DFT results

When HfO$_2$ (polar orthorhombic Pca2₁) doped with Gd on 6.25% of the cation sublattice and charge-balanced by vacancies on 1.56% of O sites ((001) film, 0% biaxial strain, Hf$_{30}$Gd$_2$O$_{63}$ SQS cell, single domain, axis 1 = long axis, axis 3 ∥ P (fluorite reference)) is calculated with LDA (remark: not checked against measurements), the second-order elastic constant C44 is 90 GPa, the second-order elastic constant C55 is 88 GPa and the second-order elastic constant C66 is 126 GPa.
We ran ωB97M-V//r2SCAN+rVV10 on the etch reaction InF3(s) + TMEDA(g) → InF3(TMEDA)(g) (TMEDA = tetramethylethylenediamine) of bulk InF$_3$ crystal (R-3c) (remark: only r2SCAN+rVV10 has a lab check's verdict) and found that its overall reaction energy, normalised to the number of atoms removed is 1.03 eV.
When the aqueous oxidation of the Ge-H bond of Ge(SiH3)2F-H (a cluster model of SiGe) by peracetic acid (3 further explicit waters, etchant at 1 mol/L, multistep oxidation) is calculated with ωB97M-V/SMD//B3LYP-D4 (remark: this method missed its lab check; the change with temperature is unreliable; B3LYP-D4 and ωB97M-V disagree, so the saddle may be misplaced; probably too high, as this functional overestimates saddles with a long O-O bond; ωB97M-V's barriers for Ge and SiGe are far above those from measured etch rates), the ΔG‡(80 °C, largest rise from reactants or any earlier minimum) is 135.0 kJ/mol and the decadic logarithm of the Eyring–Polanyi rate per bond in s⁻¹ at 80 °C with etchant at 1 mol dm⁻³ is -7.1.
When an O atom (bonded to 2 In, 1 Ga and 1 Zn; 2.94 Å from the defect) at an O vacancy holding two H (charge +2; as one H on metal and a hydroxyl; the missing O was bonded to 2 In and 2 Zn; nearest metals In at 1.9 Å, In at 2.1 Å, Zn at 2.4 Å, Zn at 3.1 Å and Ga at 3.6 Å) in InGaZnO$_4$ (amorphous, low density, 5.53 g/cm³) is calculated with r2SCAN (remark: not checked against measurements; a learned potential made the glass; without the cell's charged background, about 0.2 eV higher per unit of positive charge; with the core hole its sign may differ), the initial-state O 1s core-level binding energy shift relative to the O average in the defect-free film is 0.75 eV and the initial-state oxygen 1s core-electron binding energy minus that of the same atom without the defect is 0.35 eV.